DFT results

subsurface F_i below the stepped Ir(211) surface, 5.5 F/nm² adlayer (4 per cell), weakest-bound atom placed in its most stable position at most 2.15 Å beneath the surface, all others adsorbed | rev-vdW-DF2 (remark: a host atom moved far off its site; metastable, as a structure with a displaced host atom lies lower) | F vib. freq. (fixed host, min. of 3 modes) 218 cm^-1 | middle of three vibrational eigenfrequencies with only the F atom free to move 224 cm^-1 | highest of the three vibrational frequencies of F (host atoms fixed) 266 cm^-1
subsurface interstitial F under the Pd(111) surface, the most weakly bound atom of an adsorbed layer of 10.1 F atoms/nm² (6 per cell), with the others left on the surface, most stable site 2.15 to 4.3 Å deep | rev-vdW-DF2 (remark: metastable, as a structure with a displaced host atom lies over 1 eV lower) | F vib. freq. (fixed host, min. of 3 modes) 157 cm^-1 | middle of three vibrational eigenfrequencies with only the F atom free to move 175 cm^-1 | highest of the three vibrational frequencies of F (host atoms fixed) 514 cm^-1
TiSi₂(131) (C54 structure) with mixed Si/Ti termination and subsurface interstitial F, axes a < b < c, the most weakly bound atom of an adsorbed layer of 9.5 F atoms/nm² (7 per cell), with the others left on the surface, most stable site up to 2.15 Å deep | rev-vdW-DF2 (remark: metastable, as a structure with a displaced host atom lies over 1 eV lower) | F vib. freq. (fixed host, min. of 3 modes) 253 cm^-1 | middle of three vibrational eigenfrequencies with only the F atom free to move 324 cm^-1 | highest of the three vibrational frequencies of F (host atoms fixed) 426 cm^-1
the transition state for diffusion of F into the Ni-terminated δ-Ni2Si(100) surface, axes b < a < c, the most weakly bound atom of an adsorbed layer of 9.6 F atoms/nm² (5 per cell), with the others left on the surface, between its most stable site on the surface and that up to 2.15 Å deep | rev-vdW-DF2 (remark: the layer reconstructs the surface, and other reconstructions may be lower; the saddle leads to a state with another adatom moved) | F local-mode frequency, lower of two normal to the migration path, host frozen 203 cm^-1 | F local vibrational mode (LVM) frequency, higher of two normal to the migration path, host frozen 214 cm^-1
subsurface interstitial F under the Mo/Si-terminated tetragonal MoSi2(110) surface, the most weakly bound atom of an adsorbed layer of 5.6 F atoms/nm² (3 per cell), with the others left on the surface, most stable site 2.15 to 4.3 Å deep | rev-vdW-DF2 (remark: run without spin, though it may be magnetic; metastable, as a structure with a displaced host atom lies over 1 eV lower) | F vib. freq. (fixed host, min. of 3 modes) 302 cm^-1 | middle of three vibrational eigenfrequencies with only the F atom free to move 322 cm^-1 | highest of the three vibrational frequencies of F (host atoms fixed) 378 cm^-1